DFT results

vitreous Ta₂O₅, reaction Ta-O + H2 → Ta-H + H-O of one molecule with one Ta-O bond, at one 1.98 Å bond picked for a low transition state and for a low product, with the attacked Ta bonded to 5 O, and the leaving O to 2 Ta at an angle of 105° to the bond, at the transition state
functional: r2SCAN+rVV10
remark: a learned potential made the glass; other bonds change too; reducing the cations instead may be far more favourable; the attacked bond doesn't fully break
ν_imag (rest of the glass frozen): 468 cm^-1
distance of the departing oxygen atom from the attacked tantalum atom: 2.11 Å
d(Ta–H) between the attacked atom and the attacking atom from the molecule: 3.25 Å
distance of the transferred hydrogen from the incoming molecule's attacking hydrogen: 1.13 Å
internuclear distance r from the migrating H to the leaving-group O: 1.14 Å

gaseous Sn(SiCl3)Cl3⁻, doublet, anion of: trichloro(trichlorosilyl)tin
functional: ωB97X-D3(BJ)
zero-point vibrational energy: 0.235 eV
lowest vibrational frequency in the harmonic approximation: 17 cm^-1
highest ν_harm: 538 cm^-1